Calculated properties

formula	space group	case	functional	remark	result
rhombohedral Ca2Rh3As	#166	(0001) plane strained biaxially by +0.5%	HSE	-	min. optical phonon freq. at Γ (imag. as negative) 96.79 cm-1
tetragonal Ca2CdAl7	#99	-	SG4	-	average volume per atom 20.9 Å³/atom
tetragonal Rh2PdSi2	#127	-	GGA-PBEsol	-	room-temperature resistivity 17.6 μΩ cm
tetragonal WRu2Ni	#123	uniaxial strain ε = +2% along [001]	HSE	-	DOS near EF (about ±0.2 eV) 0.340 states/eV per atom; Fermi velocity averaged over the Fermi surface 7.162 10⁵ m/s; E_strained − E_unstrained 4.629 meV per atom; applied uniaxial stress (σ > 0 for tension) 5.713 GPa
monoclinic Tl2BaSn2Te4	#12	uniaxial strain ε = +3% along [010]	GGA-PBEsol	doubtful	direction-averaged optical dielectric constant 17.99; directionally averaged long-wavelength refractive index 4.242
La4Ga2N	I4/mmm	-	rVV10	-	DOS near EF (about ±0.2 eV) 0.787 states/eV per atom
orthorhombic MoNi5	#65	at 8 gigapascals	DFT-LDA	-	average volume per atom 10.5 Å³/atom
tetragonal SnGeN2	#122	constrained to the ZnGeN2 lattice	TPSS	-	DOS near EF (about ±0.2 eV) 0.261 states/eV per atom
WPt5	R32	-	EAM (force field)	-	stiffness matrix element C44 27.93 GPa; Poisson's ratio from the Hill-averaged bulk and shear moduli 0.411; polycrystalline longitudinal sound velocity 3.745 km/s; polycrystalline shear wave velocity 1.458 km/s; elastic Debye temperature θD 196.6 K
tetragonal Cu2ScAlSe4	#121	-	r²SCAN	-	average volume per atom 22.8 Å³/atom
tetragonal BeCdGe2As4	#82	-	mBJ	-	calculated minimum direct band gap 1.060 eV
monoclinic V2S3Se	#6	-	DFT-LDA	-	DOS near EF (about ±0.2 eV) 0.697 states/eV per atom; spin polarization P close to the Fermi level 8.61 %; maximum site-projected spin moment 0.668 μ_B
hexagonal V4LiCuC2	#187	-	r²SCAN	-	calculated Eg 0.00 eV
orthorhombic KPH2	#44	-	evGW0@r2SCAN	-	calculated Eg 4.50 eV
BaSc2S2Se2	Cccm	-	PET-OMAD-S (machine-learned potential)	-	average volume per atom 29.0 Å³/atom
tetragonal YNi2SiP	#107	-	r2SCAN+rVV10	-	DOS near EF (about ±0.2 eV) 0.406 states/eV per atom